Simulation summary

Fe$_{5}$Ag$_{3}$PtNi (Pmm2) by PET-OMat-S (machine-learned potential) (remark: doubtful: the cell and its end members may not have kept one structure) => energy of mixing from Fe5Pt4Ni and Fe5Ag4Ni in the Pmmm structure -2.737 meV/atom
La$_{2}$PdZn$_{4}$Ga$_{3}$ (P$\bar{4}$m2), neutral zinc self-interstitial, cell size N$_{atoms}$ = 30 by DFT-PBEsol => density of states within about 0.4 eV of the Fermi level 0.417 states/eV per atom
BaCuBSe3 (C2/m) by HSE12s+SOC => theoretical band gap 1.52 eV
PdTeI (P4$_{2}$/mmc) by DFT-HSE06 (remark: doubtful: it includes the strain energy of another functional's geometry) => energy of formation -0.47 eV per atom
Mg$_{3}$Y$_{3}$PdGa$_{2}$ (P31m), calcium substituting for yttrium, 1 in every 9 substituted by OFR2 => density of states within about 0.4 eV of the Fermi level 0.737 states/eV per atom
SnZnGe$_{2}$O$_{6}$ (R3) by r2SCAN+D3(BJ)-ATM => density of states within about 0.4 eV of the Fermi level 0.115 states/eV per atom
RuPdGa$_{2}$ (Fm$\bar{3}$m) by PET-OMat-S (machine-learned potential) => shear modulus (Hill average) 47.06 GPa, Young's modulus (Hill average) 128.7 GPa, elastic constant C11 197.5 GPa, elastic constant C12 144.7 GPa, elastic constant C44 69.21 GPa, Poisson's ratio (Hill average) 0.368
delafossite copper indium oxide (R$\bar{3}$m), niobium substituting for indium, 25% Nb doping by r2SCAN+rVV10 (remark: doubtful: the moment doesn't fit the electron count, so bands are partly filled on this k-mesh) => theoretical widest gap near the Fermi level 0.875 eV, theoretical gap between filled and empty levels 0.000 eV
KBa$_{2}$O$_{6}$I (R$\bar{3}$), neutral fluorine at an interstitial site, 30-site supercell, all Δμ = 0 relative to the elemental phases by SevenNet-0 (machine-learned potential) (remark: doubtful) => defect formation energy -0.70 eV
PtPd$_{8}$Sn$_{2}$ (Immm), (0 0 1) surface, 17.8 Å thick layer by DFT-PBEsol => surface energy 1.60 J/m²
Sc$_{6}$Ag$_{5}$Sn (Immm), (0 0 1) surface, 7.2 Å thick layer by r2SCAN+D3(BJ) => work function 3.71 eV
Ti2CoZn (P4/mmm), (110) surface, 10.6 Å film by PBEsol+DMFT => largest lasting moment of a d shell in the paramagnet 0.619 μB, largest instantaneous moment of a d shell 1.724 μB, mass enhancement of the quasiparticles 1.541
Cr2TiNbN4 (P1), C substituting for N (site 5 of 8), 1 in 16 by DFT-PBEsol => density of states within about 0.4 eV of the Fermi level 0.426 states/eV per atom, spin polarisation near the Fermi level -2.33 %, net spin moment of the cell 0.101 μB, largest spin moment on one atom 1.997 μB
M-type lutetium orthotantalate, ruthenium substituting for lutetium, 1 in every 4 substituted by MS-B86bl (remark: doubtful: it includes the strain energy of another functional's geometry) => substitution energy 9.35 eV
Ca$_{3}$Mg$_{2}$Ga$_{4}$ (C2/m) by MACE-MPA-0 (machine-learned potential) => energy of formation -0.38 eV per atom
Hf$_{6}$C$_{5}$O (C2/m), neutral carbon vacancy defect (site 2 of 3), cell size N$_{atoms}$ = 36 by DFT-r2SCAN => mean outward shift of the defect site's first shell of neighbours 0.086 Å, largest shift of a host atom 0.106 Å
CoPt$_{4}$Ni$_{4}$ (I4/mmm), (1 0 0) surface, 4.0 Å thick layer by DFT-HSE06 (remark: doubtful: it includes the strain energy of another functional's geometry) => surface energy 1.83 J/m²
KCuC$_{2}$ (P4/mmm) by DFT-HSE06 => mean electron mass 0.58 electron masses
TiIrP (P$\bar{6}$2m) by DFT-r2SCAN => volume 14.0 Å³ per atom
MgMnSi (P4/nmm), (1 0 0) surface, 3.8 Å thick layer by DFT-HSE06 => theoretical band gap 0.00 eV
tetrapotassium decachloro-μ-oxodiruthenate (I4/mmm), tellurium substituting for chlorine (1-fold site), 1 in every 20 substituted by DFT-PBEsol (remark: doubtful: it relaxed to a cell whose proportions differ from the given one's by over 8%) => net spin moment of the cell 1 μB, largest spin moment on one atom 0.409 μB
InAlAsSb (Cm), neutral antimony vacancy defect (site 1 of 4), cell size N$_{atoms}$ = 32 by rMS-RPBEl => theoretical gap between filled and empty levels 0.000 eV
HgGeSe (P2$_{1}$/m) by SCAN+rVV10 (remark: doubtful: it includes the strain energy of another functional's geometry) => energy of formation -0.10 eV per atom
ZrNbCo4 (F-43m), Ta substituting for Zr, 1 in 4 by DFT-HSE06 => density of states within about 0.4 eV of the Fermi level 0.501 states/eV per atom, spin polarisation near the Fermi level 32.40 %, net spin moment of the cell 23.2 μB, largest spin moment on one atom 1.853 μB